Calculated properties

interstitial Cu near the interface of amorphous HfO2 on amorphous In3GaZn2O8 (0.5 Å into the amorphous In3GaZn2O8 from interface 2, bonded to 4 O + 1 Zn at charge +3, bonded to 2 O + 1 Zn at charge +1) was studied in r2SCAN (remark: one site in one model; the glass itself may hold the carrier; includes a wider rearrangement of the stack; not converged with the cell's size), where its E(+3/+2) − E<sub>V</sub>, with E<sub>V</sub> of amorphous In<sub>3</sub>GaZn<sub>2</sub>O<sub>8</sub> equals 0.19 eV.